First-principles data

Within DFT-HSE06, a Zn substitutional on Al (ZnAl) in tetragonal NbRu₃Al₂ intermetallic in P4/mmm (on 1 of 8 sublattice sites) is found to have a near-Fermi-level density of states (DOS, window half-width ≈ 0.4 eV) of 0.297 states/eV per atom.

Within DFT-r2SCAN, Tl substituting for In (next to 4 In and 3 Ni) in Pd3Ni3In14 in R3m (1 in 28) is found to have a near-Fermi-level density of states (DOS, window half-width ≈ 0.4 eV) of 0.257 states/eV per atom.

A sheet of Ag2TeCl6 in R-3 (1 layer) was studied in PBEsol+D3(BJ), where its directional harmonic mean hole mass ⟨1/m_h*⟩⁻¹ equals 2.913 m_e.

Within DFT-r2SCAN, a (110)-cut slab of MnFeAl₂ intermetallic (around 8 angstroms thick, outermost aluminum swapped out for titanium) (remark: doubtful) is found to have an electron work function of 4.49 eV.